First-principles data

According to rev-vdW-DF2, the surface reaction cyclo[CCH(O)CH2CH2CCHCH2CH](a) → CCHCH2CHCCH2CH2CHO(a) on the Ru(0001) facet has a TS bond distance of the cleaving C–C bond of 2.00 angstrom, a ν‡ (magnitude of the imaginary frequency, fixed slab) of 428 cm^-1, a Q_ads^TS (Bader, net) of -1.16 e and a zero-point energy contribution to the forward activation barrier of -0.05 eV. According to rev-vdW-DF2, scission of surface-bound C2H5 into surface-bound CH3 and CH2 on the Si/Ti termination of Ti5Si3(0001) (remark: the program warned about an electronic state) has a TS bond distance of the cleaving C–C bond of 2.25 angstrom, a ν‡ (magnitude of the imaginary frequency, fixed slab) of 372 cm^-1, a Q_ads^TS (Bader, net) of -1.01 e and a zero-point energy contribution to the forward activation barrier of -0.15 eV.